Simulation summary

ordered Hf₀.₇₅Zr₀.₂₅O₂ (Cmmm) by evGW0@r²SCAN -> theoretical minimum direct energy gap 5.225 eV
Ta5Nb (P-3m1), +0.75% uniaxial strain along [0001] by vdW-DF3-opt1 -> electronic DOS in a window of about ±0.2 eV centered on the Fermi energy 1.326 states/eV per atom
V2Se3 (C2/m) by rVV10 (remark: without LO-TO splitting) -> top zone-centre optical mode 334 cm⁻¹
Ti₃Fe₄Ga (P4/mmm), +1.5% equibiaxial strain in (001) by PET-OMat-S (machine-learned potential) -> strain energy E_s 6.226 meV/atom, mean in-plane stress σ_∥ (positive = tensile) 5.116 GPa